Task: estimate the r²SCAN result for MnRu6Si5 (space group Cmmm).
Answer: volumetric mass density 8.89 g cm⁻³, formation energy ΔEcp relative to the most competing phases 7 meV/atom, E_coh 5.99 eV per atom and density of states at the Fermi level 0.24 per eV per atom

Q: What does r²SCAN give for a (11-20)-oriented surface of Li4Pd3Ga (space group R3m)?
A: The surface formation energy is 0.97 J/m².

Q: What does r²SCAN give for Ti10VBi5 (space group I422) (remark: with spin-orbit coupling)?
A: The formation energy ΔEcp relative to the most competing phases is 55 meV/atom.

Task: estimate the r²SCAN+rVV10 result for K2SnBi (space group Pbcm).
Answer: volume 36.4 Å³ per atom

Q: What does r²SCAN give for Mo4N3 (space group C2/m)?
A: The formation energy from the elements is -0.40 eV per atom.

Q: What does r²SCAN give for Mn4Rh2As3 (space group Amm2) (remark: 75% if the elements aren't told apart)?
A: The fractional area of the dominant set of symmetry-equivalent faces on the Wulff polyhedron is 38 %.

Task: estimate the HSE06+D3 result for SmBiTe3 (space group R3m).
Answer: formation energy from the elements -0.94 eV per atom

Q: What does r²SCAN give for VNi15Ge4 (space group P4/mmm)?
A: The K0 is 219 GPa.